Computed values

r2SCAN gives an ordered alloy with C on 1 of 8 P sites in InP in F-43m (neutral In8P7C cell of symmetry F-43m, in tension along [111], other stresses relaxed) an E_strain at tensile strain ε = 15% of 154.5 meV atom⁻¹, an E_strain at tensile strain ε = 16.2% of 176.3 meV atom⁻¹ and an E_strain at tensile strain ε = 17.5% of 196.9 meV atom⁻¹.